Calculated properties

Crystal, Theory, Remark, Result
amorphous Sb47Se53, r2SCAN+rVV10, a learned potential made the glass, density 5.342 g/cm3; E-modulus 22.2 GPa; mean number of nearest neighbours 2.59; average nearest-neighbor bond length 2.682 Å; per-atom formation energy -0.148 eV atom⁻¹
amorphous HfTiSrOx (Hf:Ti:Sr = 53:25:22), r2SCAN+rVV10, a learned potential made the glass, density 6.885 g/cm3; E-modulus 115 GPa; average cation coordination number 6.26; average nearest-neighbor bond length 2.194 Å; per-atom formation energy -3.58 eV atom⁻¹
amorphous Al70Ba30 oxynitride with 30% N, r2SCAN, a learned potential made the glass, static relative permittivity 11.0
"amorphous Fe–Si–B (69 at.% Fe, 5 at.% Si and 26 at.% B)", r2SCAN, a learned potential made the glass, density 7.036 g/cm3; mean number of nearest neighbours 12.0; average nearest-neighbor bond length 2.428 Å; per-atom formation energy -0.0391 eV atom⁻¹
"amorphous Hf-Y-Al-Si-O-N (cation ratio Hf:Y:Al:Si = 50:25:17:8, N/(N+O) = 0.44)", r2SCAN, a learned potential made the glass, static relative permittivity 18.8
amorphous LaTaAlHfOx (La:Ta:Al:Hf = 53:27:15:5), r2SCAN, a learned potential made the glass, static relative permittivity 19.5
amorphous Zr56Y44 oxynitride with 48% N, r2SCAN with HSE06's shift, a learned potential made the glass, calculated Tauc gap 3.07 eV; optical constant n at 633 nm 2.467
"amorphous Ge–Te–S (33 at.% Ge, 49 at.% Te and 18 at.% S)", r2SCAN with HSE06's shift, a learned potential made the glass, optical constant n at 1550 nm 3.754
"amorphous Si0.3C0.5N0.2:H (30 at.% H, mass density 2.013 g cm⁻³)", r2SCAN, a learned potential made the glass, static relative permittivity 7.18
amorphous ZrAlScOx (Zr:Al:Sc = 68:17:15), r2SCAN+rVV10, a learned potential made the glass, density 4.954 g/cm3; E-modulus 139 GPa; average cation coordination number 6.12; average nearest-neighbor bond length 2.089 Å; per-atom formation energy -3.60 eV atom⁻¹
"amorphous Ge–Se–S (31 at.% Ge, 19 at.% Se and 50 at.% S)", r2SCAN with HSE06's shift, "a learned potential made the glass; this method failed a lab check: Tauc gap, between like materials", calculated Tauc gap 2.06 eV
"amorphous Ge–As–Sb–Se (6 at.% Ge, 24 at.% As, 15 at.% Sb and 55 at.% Se)", r2SCAN+D3, a learned potential made the glass, calculated bandgap energy with band tails omitted 1.61 eV